Within GFN1-xTB (tight binding), In5GaAlN7 in R3m (biaxially strained by +2.4% in the (0001) plane, cell otherwise fixed) is found to have an energy relative to the unstrained cell of 10.08 meV/atom and a mean in-plane stress, positive in tension of 4.003 GPa.
C54 TiSi2 ([100] axis strained uniaxially by +0.75%) was studied in MACE-MPA-0 (machine-learned potential), where its energy relative to the unstrained cell equals 0.587 meV/atom and its uniaxial stress, positive in tension equals 1.757 GPa.
Within SevenNet-l3i5 (machine-learned potential), SrCaZr2O6 in I-42m ([001] axis strained uniaxially by +2%) is found to have an energy relative to the unstrained cell of 4.996 meV/atom and a uniaxial stress, positive in tension of 5.580 GPa.
Within PET-OMAD-S (machine-learned potential), NiAgAl3 in P3m1 (biaxially strained by +2.4% in the (0001) plane) is found to have an energy relative to the unstrained cell of 12.23 meV/atom and a mean in-plane stress, positive in tension of 5.117 GPa.
A sheet of CrNbSe4 (-1.2% biaxial strain in its plane) was studied in revPBE (remark: doubtful), where its energy relative to the unstrained cell equals 1.901 meV/atom and its mean in-plane stress, positive in tension equals -0.717 N/m.
Cr2Fe2C in P4/mmm ([001] axis strained uniaxially by +2%) was studied in MACE-MPA-0 (machine-learned potential), where its energy relative to the unstrained cell equals 4.663 meV/atom and its uniaxial stress, positive in tension equals 6.880 GPa.
half-Heusler LuNiBi in F-43m (-1% biaxial strain in the (001) plane) was studied in DFT-PBE, where its energy relative to the unstrained cell equals 2.603 meV/atom and its mean in-plane stress, positive in tension equals -1.874 GPa.
Within DFT (LDA), O3-NaCoO2 ([0001] axis strained uniaxially by -3%) is found to have an energy relative to the unstrained cell of 5.443 meV/atom and a uniaxial stress, positive in tension of -6.489 GPa.
Within DFT-PBEsol, rutile TiO2 (biaxially strained by +1% in the (001) plane, cell otherwise fixed) is found to have an energy relative to the unstrained cell of 2.590 meV/atom and a mean in-plane stress, positive in tension of 4.431 GPa.
Within DFT-PBEsol, GeTi3O8 in R3m (biaxially strained by +3.6% in the (0001) plane, cell otherwise fixed) is found to have an energy relative to the unstrained cell of 36.75 meV/atom and a mean in-plane stress, positive in tension of 6.766 GPa.
Y2Sc3N5 in R-3m ([0001] axis strained uniaxially by -1%) was studied in DFT-PBEsol, where its energy relative to the unstrained cell equals 1.434 meV/atom and its uniaxial stress, positive in tension equals -3.534 GPa.
Within MACE-MPA-0 (machine-learned potential), NbVO5 in Cm (biaxially strained by +2.4% in the (010) plane, cell otherwise fixed) is found to have an energy relative to the unstrained cell of 11.22 meV/atom and a mean in-plane stress, positive in tension of 5.031 GPa.
TiWO5 in Pmn21 (biaxially strained by -0.5% in the (001) plane) was studied in PET-OMAD-S (machine-learned potential), where its energy relative to the unstrained cell equals 0.546 meV/atom and its mean in-plane stress, positive in tension equals -1.350 GPa.
CdInAlO4 in R3m (ε = +2% along [0001], all other strain components zero) was studied in PET-OMAD-S (machine-learned potential), where its energy relative to the unstrained cell equals 4.167 meV/atom and its uniaxial stress, positive in tension equals 5.354 GPa.
Within SevenNet-0 (machine-learned potential), ThIr2Si2 in P4/nmm (+3% biaxial strain in the (001) plane, other dimensions held) is found to have an energy relative to the unstrained cell of 32.01 meV/atom and a mean in-plane stress, positive in tension of 8.738 GPa.
Within DFT (LDA), CdZnSSe in P3m1 (biaxially strained by +1% in the (0001) plane, cell otherwise fixed) is found to have an energy relative to the unstrained cell of 1.883 meV/atom and a mean in-plane stress, positive in tension of 1.492 GPa.